Simulation summary

crystal  symmetry  case  method  remark  result
CuAu2  Cmmm  -  LAK  doubtful: it includes the strain energy of another functional's geometry  formation energy 0.02 eV per atom
Pb7S5Se2  C2/m  +3% (001) biaxial strain  PET-MAD-S 1.6 (machine-learned potential)  -  V/N 28.4 Å³/atom
Cs2NaFeI6  P-3m1  -  HSE06  -  calculated energy gap 1.61 eV
ordered Sn0.0625Ge0.125Si0.8125  P-42m  -  SG4  -  formation energy 0.04 eV per atom
Sn3SeTe2  P-3m1  on the lattice of Ge3SeTe2  rev-vdW-DF2  doubtful: differences from other cells or methods may come from unequal k-meshes, smearings or other settings  second-order elastic constant C44 75.31 GPa
Ir8Fe3  C2/m  strained +2.25% in shear between [001] and [010]  r2SCAN  doubtful  elastic strain energy 4.251 meV per atom; shearing stress 4.418 GPa
C7H8N4Se  P2_1  -  HSE06+D3(BJ)  doubtful  electron band mass 5.47 m₀
HfMg2GeO6  R3  -  SCAN  -  electron band mass 0.49 m₀
KNdSe2  R-3m  -  PBEsol  not the ground state  net magnetization 0.75 μ_B/atom
ZnSr2GeN  P2_1/m  -  r2SCAN  -  lowest q = 0 optical phonon frequency ν_opt (minus sign if imaginary) 57.41 cm-1
C8H9NOS  P-1  at 4.5 GPa  LDA  -  m_h* (harmonic average over directions) 1.983 m₀
Al4CuCo2  C2/m  -  PBEsol  -  polycrystalline longitudinal sound velocity 6.062 km/s; shear sound speed (polycrystalline) 3.220 km/s; elastic Debye temperature θ_D 451.3 K
NbSbO5  P4/nmm  -  DSH  -  calculated energy gap 5.12 eV
NiTaGe  P4/nmm  -  PBEsol  -  electronic density of states near the Fermi level (within about 0.2 eV) 0.782 states/eV per atom; structural energy difference relative to the Pnma form 65.14 meV per atom
Rb2SiH6  Fm-3m  ε_biax = -3% in the (111) plane, all other strains zero  r2SCAN  -  electron band mass 0.44 m₀
IrCdCsCl6  P312  constrained to the CsMgIrCl6 lattice  PBEsol  doubtful  electron band mass 1.87 m₀